Relaxed structures from a DFT study of Ti on Ga's site at the Ga core of the 30° Shockley partial in GaAs (F-43m)

They can include metastable forms and reference structures, such as a clean host or a free molecule. Learned potentials proposed many of the starting structures, and made any amorphous part.

The defect in the dipole's cell (As288Ga287Ti, net moment 1 μB), relaxed in r2SCAN:
576
Lattice="21.4436 -19.6645 0.9696 20.3312 19.6645 -0.8532 0 0 16.0337" pbc="T T T"
As 12.496 9.402 -0.356
Ga 28.723 10.232 -0.294
As 17.199 6.132 -0.182
As 24.155 6.123 -0.155
Ga 19.52 6.941 -0.151
Ga 26.456 6.95 -0.22
As 19.491 9.395 -0.164
As 26.426 9.399 -0.218
Ga 14.83 10.214 -0.231
Ga 21.807 10.208 -0.16
As 14.855 12.675 -0.203
Ga 24.115 13.479 -0.153
As 21.921 2.851 -0.07
Ga 17.266 3.681 -0.116
Ga 24.226 3.668 -0.098
As 21.806 12.663 -0.124
Ga 17.187 13.488 -0.132
As 24.136 15.933 -0.077
As 17.248 15.944 -0.045
Ga 19.578 16.778 -0.02
As 12.972 -0.455 0.143
As 19.742 -0.413 0.075
Ga 15.219 0.413 0.056
Ga 22.05 0.4 0.063
Ga 26.866 -2.856 0.242
Ga 12.99 -2.916 0.288
As 29.295 -6.942 0.407
As 31.647 -3.607 0.397
Ga 10.731 -6.301 0.467
Ga 31.627 -6.086 0.498
As 10.759 -3.892 0.475
As 8.393 -7 0.592
Ga 6.099 -2.899 0.719
Ga 33.991 -2.805 0.868
As 6.137 -0.425 0.859
Ga 3.898 0.443 0.966
As 41.212 -0.422 1.1
Ga 38.92 0.412 1.162
As 4.217 2.885 1.204
As 34.135 -0.357 1.294
Ga 6.579 3.686 1.267
As 6.635 6.143 1.37
Ga 34.491 3.751 1.5
As 34.528 6.195 1.53
Ga 8.981 6.926 1.559
Ga 11.33 10.246 1.622
As 11.429 2.808 1.684
As 32.188 3.02 1.68
As 13.692 6.128 1.723
Ga 29.912 7.013 1.66
As 29.893 9.45 1.686
As 9.582 -0.62 1.763
As 30.038 -0.464 1.773
Ga 13.746 3.673 1.799
Ga 27.679 3.711 1.83
As 27.624 6.159 1.771
Ga 16.02 6.945 1.807
Ga 22.997 6.937 1.85
As 16.002 9.402 1.786
As 22.963 9.39 1.84
Ga 18.328 10.213 1.838
Ga 25.272 10.204 1.8
As 25.264 12.655 1.833
As 18.439 2.857 1.912
As 25.395 2.856 1.909
Ga 20.752 3.671 1.921
As 20.684 6.124 1.861
As 18.339 12.67 1.875
Ga 20.659 13.488 1.892
As 20.707 15.944 1.976
Ga 23.023 16.775 1.957
As 16.284 -0.414 2.115
As 23.266 -0.411 2.066
Ga 11.767 0.396 2.076
Ga 18.584 0.409 2.073
Ga 25.587 0.403 2.054
As 18.725 -16.788 2.208
Ga 21.037 -15.957 2.175
As 21.058 -3.679 2.196
Ga 16.415 -2.866 2.218
Ga 23.374 -2.863 2.205
As 21.104 -13.502 2.251
Ga 16.5 -12.665 2.308
Ga 23.424 -12.684 2.262
As 16.506 -10.214 2.333
As 23.45 -10.227 2.291
Ga 18.814 -9.401 2.29
Ga 25.775 -9.415 2.336
As 25.77 -6.958 2.311
As 18.796 -6.948 2.275
Ga 21.109 -6.132 2.261
As 14.121 -3.7 2.307
As 28.049 -3.682 2.295
Ga 30.376 -2.859 2.325
Ga 32.09 0.663 2.321
Ga 14.16 -6.153 2.351
Ga 28.095 -6.138 2.384
Ga 9.557 -3.008 2.407
As 30.449 -10.263 2.488
Ga 11.88 -9.432 2.462
As 11.865 -6.99 2.493
As 32.795 -6.944 2.541
Ga 7.234 -6.197 2.612
As 7.251 -3.753 2.668
Ga 7.491 0.415 2.746
Ga 35.133 -6.15 2.759
As 35.185 -3.69 2.847
Ga 37.54 -2.889 2.938
As 2.826 -0.424 2.975
Ga 0.541 0.421 3.035
As 37.766 -0.434 3.148
Ga 35.484 0.38 3.245
As 7.795 2.827 3.26
As 35.613 2.864 3.458
Ga 10.17 3.585 3.61
As 10.164 6.069 3.596
Ga 33.395 7.013 3.555
Ga 31.076 3.912 3.678
As 31.067 6.313 3.67
Ga 12.494 6.927 3.702
As 12.496 9.4 3.653
Ga 28.738 10.229 3.714
As 14.93 2.853 3.846
As 28.865 2.899 3.792
As 17.193 6.126 3.827
As 24.164 6.126 3.85
Ga 26.469 6.949 3.792
As 19.491 9.394 3.843
As 26.434 9.401 3.793
Ga 14.827 10.22 3.778
Ga 21.809 10.211 3.848
As 14.845 12.683 3.808
As 21.926 2.854 3.933
Ga 17.257 3.671 3.895
Ga 24.229 3.671 3.904
Ga 19.515 6.939 3.857
As 21.817 12.668 3.883
Ga 17.178 13.489 3.881
Ga 24.13 13.488 3.854
As 24.18 15.948 3.928
Ga 22.077 0.403 4.045
Ti 29.233 0.378 3.97
As 17.23 15.945 3.973
Ga 19.558 16.775 3.994
As 19.779 -0.415 4.065
As 26.789 -0.372 4.09
Ga 15.061 0.41 4.088
As 22.18 -16.783 4.172
Ga 17.576 -15.959 4.23
Ga 24.509 -15.953 4.184
As 17.586 -3.685 4.219
As 24.558 -3.68 4.23
Ga 19.888 -2.865 4.188
As 12.735 -0.434 4.198
As 17.639 -13.501 4.297
As 24.582 -13.499 4.269
Ga 19.949 -12.68 4.263
Ga 26.914 -12.687 4.334
As 19.968 -10.223 4.292
Ga 15.358 -9.4 4.349
Ga 22.285 -9.406 4.291
As 15.334 -6.954 4.34
As 22.275 -6.95 4.274
Ga 17.638 -6.136 4.28
Ga 24.597 -6.135 4.301
Ga 12.943 -2.883 4.3
Ga 26.876 -2.826 4.271
As 13.059 -10.221 4.434
As 26.95 -10.227 4.354
As 29.297 -6.941 4.415
As 31.656 -3.599 4.419
Ga 29.285 -9.413 4.464
Ga 10.672 -6.138 4.485
Ga 31.629 -6.082 4.507
As 10.639 -3.658 4.499
As 8.385 -6.988 4.601
Ga 6.168 -2.9 4.721
As 6.412 -0.437 4.817
Ga 34.026 -2.841 4.852
Ga 4.085 0.417 4.937
Ga 32.133 0.654 4.858
As 41.141 -0.424 5.127
As 34.291 -0.408 5.243
Ga 38.852 0.415 5.2
As 4.246 2.873 5.202
Ga 6.595 3.676 5.261
As 6.646 6.136 5.367
Ga 34.496 3.753 5.48
As 34.531 6.195 5.54
As 32.207 2.987 5.619
Ga 8.987 6.926 5.561
Ga 11.329 10.248 5.629
As 11.386 2.785 5.715
As 13.679 6.111 5.736
Ga 29.905 7.016 5.705
As 29.89 9.452 5.712
Ga 13.726 3.648 5.816
Ga 27.682 3.675 5.8
As 27.625 6.135 5.789
Ga 16.011 6.935 5.814
As 15.998 9.394 5.791
As 22.962 9.388 5.847
Ga 18.325 10.208 5.844
Ga 25.271 10.199 5.809
As 25.257 12.649 5.847
As 25.386 2.85 5.909
As 18.443 2.858 5.916
Ga 20.755 3.671 5.924
As 20.685 6.123 5.867
Ga 22.998 6.935 5.853
As 18.342 12.665 5.878
Ga 20.662 13.487 5.895
Ga 23.03 16.781 5.95
Ga 18.601 0.408 6.041
Ga 25.512 0.391 6.022
As 20.715 15.943 5.973
As 30.256 -0.472 6.102
As 16.308 -0.42 6.061
As 23.213 -0.422 6.074
As 18.711 -16.786 6.219
Ga 21.027 -15.955 6.187
As 21.048 -3.685 6.207
Ga 16.416 -2.871 6.21
Ga 23.361 -2.872 6.207
As 21.098 -13.5 6.26
Ga 16.501 -12.665 6.317
Ga 23.418 -12.678 6.272
As 16.505 -10.215 6.346
As 23.449 -10.222 6.299
Ga 18.813 -9.403 6.302
Ga 25.776 -9.411 6.346
As 18.792 -6.951 6.288
As 25.776 -6.954 6.32
Ga 14.164 -6.158 6.345
Ga 21.104 -6.138 6.271
As 14.123 -3.706 6.285
As 28.089 -3.675 6.306
Ga 11.627 0.384 6.272
Ga 11.879 -9.438 6.439
As 11.867 -6.997 6.435
Ga 28.105 -6.132 6.395
Ga 30.444 -2.877 6.402
As 30.451 -10.264 6.494
As 32.79 -6.943 6.555
Ga 7.228 -6.211 6.631
Ga 9.524 -3.006 6.625
As 7.225 -3.771 6.714
Ga 35.126 -6.145 6.776
As 35.17 -3.683 6.875
As 2.864 -0.416 6.913
Ga 7.348 0.435 6.947
Ga 37.52 -2.875 6.955
Ga 0.572 0.421 6.99
As 37.669 -0.414 7.188
As 9.516 -0.613 7.256
Ga 35.363 0.447 7.31
As 7.757 2.853 7.289
As 35.588 2.902 7.474
Ga 10.149 3.602 7.632
As 10.155 6.08 7.608
Ga 33.369 6.996 7.563
Ga 31.078 3.728 7.665
As 31.067 6.182 7.671
Ga 12.491 6.929 7.711
As 12.496 9.401 7.661
Ga 28.723 10.229 7.727
As 28.81 2.876 7.826
As 17.198 6.133 7.833
Ga 26.461 6.935 7.801
As 26.428 9.388 7.801
Ga 14.829 10.215 7.784
As 14.854 12.677 7.81
As 14.951 2.851 7.853
As 21.92 2.851 7.941
Ga 17.265 3.682 7.898
Ga 24.227 3.667 7.908
As 24.155 6.121 7.859
Ga 19.519 6.941 7.864
As 19.49 9.395 7.852
Ga 21.806 10.208 7.856
As 21.805 12.663 7.893
Ga 17.186 13.489 7.883
Ga 24.114 13.479 7.864
As 24.136 15.933 7.94
As 26.68 -0.421 8.044
Ga 28.97 0.43 7.964
As 17.247 15.945 7.968
Ga 19.577 16.779 7.995
As 19.732 -0.415 8.081
Ga 15.218 0.413 8.07
Ga 22.036 0.398 8.058
As 22.188 -16.784 8.171
Ga 17.569 -15.959 8.243
Ga 24.517 -15.956 8.182
As 17.566 -3.684 8.229
As 24.544 -3.689 8.231
Ga 19.871 -2.866 8.196
As 12.971 -0.456 8.159
As 17.635 -13.502 8.308
As 24.584 -13.502 8.269
Ga 19.946 -12.683 8.274
Ga 26.919 -12.699 8.335
As 19.968 -10.227 8.301
Ga 22.284 -9.41 8.301
As 22.272 -6.956 8.282
Ga 17.622 -6.138 8.29
Ga 24.593 -6.142 8.307
Ga 12.99 -2.917 8.304
Ga 26.866 -2.867 8.262
As 13.028 -10.218 8.444
As 26.949 -10.236 8.361
Ga 15.338 -9.41 8.358
As 15.314 -6.958 8.351
As 29.294 -6.951 8.429
Ga 29.283 -9.422 8.473
Ga 10.731 -6.302 8.485
Ga 31.63 -6.11 8.539
As 10.759 -3.893 8.493
As 31.665 -3.641 8.468
As 8.392 -7.003 8.611
Ga 6.099 -2.899 8.736
Ga 34.008 -2.816 8.887
As 6.136 -0.426 8.876
Ga 3.897 0.443 8.982
As 41.205 -0.421 9.11
Ga 38.91 0.412 9.166
As 4.217 2.884 9.221
As 34.153 -0.371 9.292
Ga 6.579 3.685 9.285
As 6.635 6.141 9.388
Ga 34.481 3.748 9.517
As 34.523 6.19 9.548
Ga 8.981 6.924 9.577
Ga 11.332 10.236 9.645
As 11.429 2.808 9.701
As 32.183 2.995 9.681
As 13.692 6.127 9.74
Ga 29.907 6.997 9.682
As 29.891 9.437 9.706
As 9.582 -0.62 9.782
Ga 13.747 3.671 9.816
As 27.621 6.134 9.798
Ga 16.02 6.945 9.823
As 16.002 9.402 9.802
Ga 25.271 10.203 9.814
As 25.263 12.655 9.848
As 18.437 2.856 9.926
As 25.38 2.853 9.922
Ga 20.751 3.67 9.933
Ga 27.677 3.677 9.852
As 20.683 6.123 9.876
Ga 22.995 6.936 9.864
As 22.962 9.389 9.855
Ga 18.327 10.214 9.854
As 18.338 12.671 9.89
Ga 20.658 13.489 9.908
As 30.039 -0.421 9.989
Ga 25.507 0.399 10.031
As 20.706 15.945 9.992
Ga 23.021 16.776 9.972
As 16.282 -0.416 10.13
As 23.211 -0.423 10.07
Ga 11.768 0.395 10.093
Ga 18.58 0.408 10.085
As 18.721 -16.789 10.221
Ga 21.035 -15.959 10.19
As 21.045 -3.687 10.21
Ga 16.413 -2.868 10.234
Ga 23.357 -2.874 10.212
As 21.103 -13.504 10.267
Ga 16.495 -12.669 10.326
Ga 23.423 -12.686 10.278
As 23.448 -10.23 10.308
Ga 18.81 -9.406 10.307
As 18.79 -6.954 10.291
As 25.767 -6.962 10.328
Ga 21.102 -6.14 10.276
As 14.119 -3.703 10.323
As 28.05 -3.688 10.313
As 16.501 -10.219 10.35
Ga 25.773 -9.418 10.352
Ga 14.158 -6.157 10.368
Ga 28.093 -6.143 10.403
Ga 9.557 -3.008 10.424
Ga 30.369 -2.834 10.359
Ga 32.164 0.656 10.382
As 30.45 -10.267 10.507
Ga 11.876 -9.439 10.481
As 11.863 -6.996 10.511
As 32.801 -6.958 10.572
Ga 7.233 -6.198 10.63
As 7.25 -3.754 10.685
Ga 35.138 -6.156 10.778
Ga 7.491 0.415 10.763
As 35.194 -3.697 10.868
Ga 37.547 -2.891 10.956
As 2.822 -0.423 10.99
Ga 0.534 0.421 11.049
As 37.782 -0.437 11.161
Ga 35.5 0.366 11.256
As 7.795 2.827 11.277
As 35.61 2.856 11.471
Ga 10.171 3.584 11.627
As 10.165 6.067 11.614
Ga 33.377 6.99 11.573
Ga 31.078 3.846 11.698
As 31.048 6.262 11.689
Ga 12.496 6.922 11.721
As 12.5 9.393 11.674
Ga 28.737 10.226 11.731
As 28.837 2.858 11.844
As 17.193 6.125 11.843
Ga 26.463 6.951 11.806
As 26.432 9.402 11.808
Ga 14.829 10.217 11.797
As 14.848 12.681 11.828
As 14.932 2.852 11.864
As 21.918 2.853 11.949
Ga 17.259 3.67 11.912
Ga 24.22 3.671 11.92
As 24.159 6.125 11.866
Ga 19.516 6.938 11.874
As 19.491 9.393 11.86
Ga 21.808 10.21 11.864
As 21.816 12.668 11.899
Ga 17.18 13.488 11.9
Ga 24.129 13.49 11.869
As 24.178 15.949 11.944
Ga 28.9 0.375 11.984
As 17.232 15.944 11.994
Ga 19.559 16.776 12.012
As 19.764 -0.419 12.083
As 26.617 -0.425 12.077
Ga 15.064 0.409 12.106
Ga 22.055 0.402 12.062
As 22.178 -16.783 12.188
Ga 17.572 -15.964 12.244
Ga 24.508 -15.953 12.201
As 17.58 -3.69 12.236
As 24.53 -3.695 12.242
Ga 19.882 -2.87 12.205
As 12.738 -0.435 12.216
As 17.637 -13.505 12.313
As 24.581 -13.499 12.286
Ga 19.947 -12.684 12.28
As 19.964 -10.227 12.309
Ga 22.281 -9.412 12.308
As 22.266 -6.958 12.29
Ga 17.632 -6.142 12.297
Ga 24.587 -6.148 12.316
Ga 12.944 -2.884 12.317
Ga 26.846 -2.868 12.277
Ga 26.914 -12.687 12.351
As 26.95 -10.227 12.371
Ga 15.349 -9.411 12.366
As 15.329 -6.963 12.357
As 29.299 -6.941 12.433
As 31.661 -3.594 12.431
As 13.049 -10.239 12.452
Ga 29.285 -9.413 12.482
Ga 10.672 -6.139 12.502
Ga 31.63 -6.077 12.527
As 10.639 -3.66 12.516
As 8.384 -6.99 12.618
Ga 6.167 -2.9 12.737
As 6.409 -0.436 12.833
Ga 34.038 -2.848 12.875
Ga 32.255 0.657 12.861
Ga 4.081 0.417 12.953
As 41.143 -0.424 13.146
Ga 38.854 0.416 13.22
As 4.245 2.873 13.219
As 34.371 -0.432 13.288
Ga 6.594 3.676 13.278
As 6.645 6.136 13.384
Ga 34.506 3.755 13.495
As 32.225 2.978 13.648
As 34.534 6.196 13.556
Ga 8.987 6.926 13.578
Ga 11.331 10.246 13.646
As 11.387 2.784 13.732
Ga 29.902 7.008 13.719
As 29.89 9.446 13.726
Ga 13.727 3.646 13.834
Ga 27.668 3.692 13.827
As 13.681 6.108 13.755
As 27.615 6.146 13.803
Ga 16.013 6.934 13.832
As 16 9.393 13.81
Ga 25.268 10.203 13.823
As 30.243 -0.359 13.92
As 18.443 2.857 13.935
As 25.375 2.857 13.931
Ga 20.755 3.67 13.945
As 20.684 6.122 13.885
Ga 22.996 6.934 13.872
As 22.961 9.388 13.864
Ga 18.327 10.207 13.862
As 18.343 12.664 13.896
As 25.256 12.652 13.861
Ga 20.663 13.487 13.912
As 20.715 15.943 13.991
Ga 23.03 16.781 13.967
As 16.31 -0.421 14.082
As 23.185 -0.425 14.093
Ga 18.604 0.408 14.067
Ga 25.468 0.403 14.063
As 18.71 -16.786 14.235
Ga 21.027 -15.955 14.203
As 21.042 -3.688 14.226
Ga 16.416 -2.872 14.229
Ga 23.353 -2.874 14.227
As 21.099 -13.5 14.277
Ga 16.503 -12.665 14.332
Ga 23.419 -12.677 14.288
As 23.45 -10.221 14.316
Ga 18.812 -9.404 14.319
As 18.789 -6.952 14.306
As 25.777 -6.95 14.336
Ga 21.101 -6.14 14.289
As 14.123 -3.707 14.302
As 28.075 -3.663 14.312
Ga 30.398 -2.788 14.343
Ga 11.628 0.384 14.289
As 16.504 -10.215 14.363
Ga 25.777 -9.408 14.363
Ga 14.164 -6.16 14.362
Ga 28.106 -6.125 14.408
As 30.452 -10.264 14.511
Ga 11.877 -9.441 14.455
As 11.867 -7 14.452
As 32.794 -6.945 14.567
Ga 7.227 -6.209 14.646
Ga 9.524 -3.006 14.641
As 7.225 -3.77 14.73
Ga 35.13 -6.148 14.798
As 35.171 -3.687 14.902
As 2.863 -0.416 14.931
Ga 37.522 -2.877 14.977
Ga 0.572 0.421 15.009
Ga 7.348 0.435 14.963
As 37.689 -0.416 15.222
As 9.516 -0.612 15.271
As 7.757 2.853 15.305
Ga 35.39 0.448 15.353
As 35.596 2.904 15.492
Ga 10.149 3.602 15.649
As 10.155 6.08 15.625
Ga 33.372 6.999 15.579
Ga 31.084 3.732 15.685
As 31.07 6.186 15.687
Ga 12.491 6.929 15.728
Ga 28.964 0.454 15.825
As 28.809 2.898 15.836
As 14.952 2.851 15.871
As 26.685 -0.409 16.043
As 22.188 -16.783 16.188
Ga 24.517 -15.955 16.199
As 17.569 -3.682 16.248
As 24.546 -3.684 16.249
Ga 19.875 -2.865 16.218
Ga 17.576 -15.958 16.262
As 17.638 -13.5 16.324
As 24.585 -13.5 16.286
Ga 19.948 -12.681 16.291
As 19.97 -10.225 16.318
Ga 22.286 -9.407 16.318
As 22.275 -6.953 16.298
Ga 17.624 -6.136 16.308
Ga 24.595 -6.138 16.323
Ga 26.92 -12.697 16.352
As 26.951 -10.233 16.377
Ga 15.34 -9.408 16.376
As 15.316 -6.956 16.369
As 13.03 -10.216 16.46
Ga 29.284 -9.415 16.488
